Simulation summary

dissociation of adsorbed CH$_3$CH$_2$CH$_3$ into adsorbed CH$_3$CH$_2$CH$_2$ and H on Ru(10$\bar{1}$5) | r2SCAN+rVV10//rev-vdW-DF2 (remark: the same calculation in rev-vdW-DF2 missed its lab check) | activation barrier from the adsorbed reactant 0.50 eV | energy of the transition state relative to the gas-phase reactant -0.42 eV
reaction Mo(CH2CHCH2)Cp(CO)2* → Mo(cyclo[CCHCHCHCH])(CH2CHCH2)(CO)2* + H* on Mo(110) precovered with 1.7 (Cp) per nm², simulation cell of 1.75 nm² in the surface plane | optB88-vdW//rev-vdW-DF2 (remark: the same calculation in rev-vdW-DF2 missed its lab check on clean surfaces' barriers; an adsorbed state may be short-lived) | activation barrier from the adsorbed reactant 1.34 eV